Simulation summary

crystal  space group  case  functional  result
MoO₃  Pna2₁, no. 33  hole self-trapping  r2SCAN  trapping energy 0.33 eV; level position above the VBM 1.01 eV; structural distortion energy ΔE_dist 0.68 eV; hopping activation energy Ea 0.08 eV
In2S3  I41/amd  self-trapped hole  r2SCAN  trapping energy 0.33 eV; level position above the VBM 1.02 eV; structural distortion energy ΔE_dist 0.69 eV